First-principles data

[r²SCAN+rVV10] C₁₀H₁₀N₄O (Cc, monoclinic): N 2p electron count per atom (filled states) = 3.3, centre of gravity of the occupied N 2p states with respect to the top of the valence band = -5.18 eV
[r²SCAN] SrPdAlGe₂ (I4̄m2, tetragonal): formation energy from the elements = -0.6 eV/atom